{"compound": "wurtzite InN", "space_group": "P63mc", "system": "(10-10) surface, 12.3 Å film", "method": "LDA", "ionization potential [eV]": 5.5}
{"compound": "GeSiO4", "space_group": "P21/c", "system": "(001) surface, 9.4 Å film", "method": "vdW-DF-cx", "ionization potential [eV]": 7.1}
{"compound": "wurtzite SiGe", "space_group": "P63mc", "system": "(11-20) surface, 5.8 Å film, hydrogen-capped", "method": "LDA", "ionization potential [eV]": 4.9}
{"compound": "ordered TlCl0.5I0.5", "space_group": "Amm2", "system": "sheet, 2-layer", "method": "rev-vdW-DF2", "remark": "doubtful", "ionization potential [eV]": 5.0}